Calculations on gaseous PMe2(NEtMe) (name: (ethylmethylamino)dimethylphosphine) with binary-encounter-Bethe (BEB) theory on Hartree-Fock orbitals with an ωB97M-V threshold (remark: this method missed its lab check) yield a peak total electron-impact ionization cross section of 19.8 Å².

With binary-encounter-Bethe (BEB) theory on G0W0 levels//ωB97X-D3(BJ), we obtain for gaseous Mo(C6H6)2 (name: bis(benzene)molybdenum) (remark: not checked against measurements) a peak total electron-impact ionization cross section of 39.6 Å² and an electron energy at the peak of the ionization cross section of 66 eV.

With binary-encounter-Bethe (BEB) theory on Hartree-Fock orbitals with an ωB97M-V threshold, we obtain for gaseous InMe(OtBu) (name: (tert-butoxo)(methyl)indium) (remark: this method missed its lab check) a peak total electron-impact ionization cross section of 19.2 Å².

Calculations on gaseous Ti(NEtMe) (name: (ethylmethylamido)titanium) with binary-encounter-Bethe (BEB) theory on G0W0 levels//ωB97X-D3(BJ) (remark: not checked against measurements; a ground state's spin is unsure) yield a peak total electron-impact ionization cross section of 17.4 Å² and an electron energy at the peak of the ionization cross section of 68 eV.

With binary-encounter-Bethe (BEB) theory on Hartree-Fock orbitals with an ωB97M-V threshold, we obtain for gaseous AsHMe (name: hydrido(methyl)arsenic) (remark: this method missed its lab check) a peak total electron-impact ionization cross section of 7.59 Å².

With binary-encounter-Bethe (BEB) theory on Hartree-Fock orbitals with an ωB97M-V threshold, we obtain for gaseous InH2(OSiMe3) (name: dihydrido(trimethylsiloxo)indium) (remark: this method missed its lab check) a peak total electron-impact ionization cross section of 18.1 Å².

With binary-encounter-Bethe (BEB) theory on G0W0 levels//ωB97X-D3(BJ), we obtain for gaseous CHF2I (name: difluoroiodomethane) (remark: this method missed its lab check) a peak total electron-impact ionization cross section of 9.19 Å².

With binary-encounter-Bethe (BEB) theory on G0W0 levels//ωB97X-D3(BJ), we obtain for gaseous Pt(CO)2(SMe2) (name: dicarbonyl(dimethyl sulfide)platinum) (remark: not checked against measurements) a peak total electron-impact ionization cross section of 23.9 Å² and an electron energy at the peak of the ionization cross section of 76 eV.

With binary-encounter-Bethe (BEB) theory on G0W0 levels//ωB97X-D3(BJ), we obtain for gaseous C6H5Cl (name: chlorobenzene) (remark: this method missed its lab check) a peak total electron-impact ionization cross section of 17.0 Å².

Calculations on gaseous TaO(OH) (name: hydroxooxotantalum) with binary-encounter-Bethe (BEB) theory on G0W0 levels//ωB97X-D3(BJ) (remark: not checked against measurements; spin-contaminated) yield a peak total electron-impact ionization cross section of 8.99 Å² and an electron energy at the peak of the ionization cross section of 74 eV.

With binary-encounter-Bethe (BEB) theory on G0W0 levels//ωB97X-D3(BJ), we obtain for gaseous BMe3(thf) (name: trimethyl(tetrahydrofuran)boron) (remark: this method missed its lab check) a peak total electron-impact ionization cross section of 24.9 Å².

With binary-encounter-Bethe (BEB) theory on G0W0 levels//ωB97X-D3(BJ), we obtain for gaseous SiFBr2I (name: dibromofluoroiodosilane) (remark: this method missed its lab check) a peak total electron-impact ionization cross section of 16.7 Å².

Calculations on gaseous NFBr2 (name: dibromofluoroamine) with binary-encounter-Bethe (BEB) theory on G0W0 levels//ωB97X-D3(BJ) (remark: this method missed its lab check) yield a peak total electron-impact ionization cross section of 10.8 Å².

With binary-encounter-Bethe (BEB) theory on G0W0 levels//ωB97X-D3(BJ), we obtain for gaseous CH2(SiH3)2 (name: 1,3-disilapropane) (remark: this method missed its lab check) a peak total electron-impact ionization cross section of 11.9 Å².

With binary-encounter-Bethe (BEB) theory on Hartree-Fock orbitals with an ωB97M-V threshold, we obtain for gaseous SH(NEtMe) (name: (ethylmethylamido)hydridosulfur) (remark: this method missed its lab check) a peak total electron-impact ionization cross section of 14.2 Å².

Calculations on gaseous SiCl2I (name: dichloroiodosilyl radical) with binary-encounter-Bethe (BEB) theory on G0W0 levels//ωB97X-D3(BJ) (remark: this method missed its lab check) yield a peak total electron-impact ionization cross section of 15.3 Å².

With binary-encounter-Bethe (BEB) theory on G0W0 levels//ωB97X-D3(BJ), we obtain for gaseous SnCl4(OMe2) (name: tetrachloro(dimethyl ether)tin) (remark: this method missed its lab check) a peak total electron-impact ionization cross section of 24.7 Å².

With binary-encounter-Bethe (BEB) theory on G0W0 levels//ωB97X-D3(BJ), we obtain for gaseous BiOF (name: fluorooxobismuth) (remark: this method missed its lab check) a peak total electron-impact ionization cross section of 7.27 Å².

With binary-encounter-Bethe (BEB) theory on G0W0 levels//ωB97X-D3(BJ), we obtain for gaseous InH(OMe)2 (name: hydridodimethoxoindium) (remark: this method missed its lab check) a peak total electron-impact ionization cross section of 14.6 Å².

Calculations on gaseous BMe2(NC4H8) (name: dimethyl(pyrrolidino)borane) with binary-encounter-Bethe (BEB) theory on G0W0 levels//ωB97X-D3(BJ) (remark: this method missed its lab check) yield a peak total electron-impact ionization cross section of 21.8 Å².

Calculations on gaseous SnCl4(NCMe) (name: (acetonitrile)tetrachlorotin) with binary-encounter-Bethe (BEB) theory on G0W0 levels//ωB97X-D3(BJ) (remark: this method missed its lab check) yield a peak total electron-impact ionization cross section of 23.7 Å².

With binary-encounter-Bethe (BEB) theory on G0W0 levels//ωB97X-D3(BJ), we obtain for gaseous Ge(dmamp) (name: (1-dimethylamino-2-methyl-2-propoxo)germanium) (remark: this method missed its lab check) a peak total electron-impact ionization cross section of 25.7 Å².

Calculations on gaseous POF (name: fluorooxophosphorus) with binary-encounter-Bethe (BEB) theory on Hartree-Fock orbitals with an ωB97M-V threshold (remark: this method missed its lab check) yield a peak total electron-impact ionization cross section of 4.80 Å².

Calculations on gaseous GeEt2Cl2 (name: dichlorodiethylgermane) with binary-encounter-Bethe (BEB) theory on Hartree-Fock orbitals with an ωB97M-V threshold (remark: this method missed its lab check) yield a peak total electron-impact ionization cross section of 19.9 Å².

Calculations on gaseous Se(NMe2)(OH) (name: (dimethylamido)(hydroxo)selenium) with binary-encounter-Bethe (BEB) theory on G0W0 levels//ωB97X-D3(BJ) (remark: this method missed its lab check) yield a peak total electron-impact ionization cross section of 14.7 Å².

Calculations on gaseous Y(OMe) (name: methoxoyttrium) with binary-encounter-Bethe (BEB) theory on G0W0 levels//ωB97X-D3(BJ) (remark: not checked against measurements) yield a peak total electron-impact ionization cross section of 11.4 Å² and an electron energy at the peak of the ionization cross section of 57 eV.

Calculations on gaseous SnHI3 (name: hydridotriiodotin) with binary-encounter-Bethe (BEB) theory on G0W0 levels//ωB97X-D3(BJ) (remark: this method missed its lab check) yield a peak total electron-impact ionization cross section of 21.0 Å².

Calculations on gaseous SnH2(NHMe2) (name: (dimethylamine)dihydridotin) with binary-encounter-Bethe (BEB) theory on Hartree-Fock orbitals with an ωB97M-V threshold (remark: this method missed its lab check) yield a peak total electron-impact ionization cross section of 13.3 Å².

Calculations on gaseous Ru(CO)2(tBu-dad) (name: dicarbonyl(1,4-di-tert-butyl-1,4-diazabutadiene)ruthenium) with binary-encounter-Bethe (BEB) theory on G0W0 levels//ωB97X-D3(BJ) (remark: not checked against measurements; a ground state's spin is unsure) yield a peak total electron-impact ionization cross section of 45.6 Å² and an electron energy at the peak of the ionization cross section of 76 eV.

Calculations on gaseous TiMe (name: methyltitanium) with binary-encounter-Bethe (BEB) theory on G0W0 levels//ωB97X-D3(BJ) (remark: not checked against measurements) yield a peak total electron-impact ionization cross section of 9.19 Å² and an electron energy at the peak of the ionization cross section of 62 eV.

With binary-encounter-Bethe (BEB) theory on Hartree-Fock orbitals with an ωB97M-V threshold, we obtain for gaseous Ge(vinyl)2 (name: divinylgermanium) (remark: this method missed its lab check) a peak total electron-impact ionization cross section of 13.6 Å².

With binary-encounter-Bethe (BEB) theory on G0W0 levels//ωB97X-D3(BJ), we obtain for gaseous Ge(SH) (name: (sulfanyl)germanium) (remark: this method missed its lab check) a peak total electron-impact ionization cross section of 8.77 Å².